| Formula | Case | Method | Remark | EB(Al 2p3/2) − EB(substrate Al 2p3/2) [eV] |
|---|---|---|---|---|
| bare AlN(10-10) | surface Al atom (bonded to 3 N, and to C of the adsorbate; level with the adsorbate-free surface's top heavy atom) beside intact adsorbed hexafluorobutadiene, coverage 1.08 per nm² | PBEsol ΔSCF on r²SCAN+rVV10 geometries | its lab check passed, but had no case like this; at best metastable, as a reacted form is lower | 0.69 |